Computed values

compound & space group & functional & result \\
\hline
barium zinc niobate & P-3m1 & r²SCAN & computed band gap E$_g$ 3.35 eV \\
Rb2SiAs2 & Ibam & phonons at Γ and the response to a field (r2SCAN+rVV10) & ε$_{static}$ as supplied to AMSET 8.9; effective polar-mode energy E$_{po}$ 17 meV \\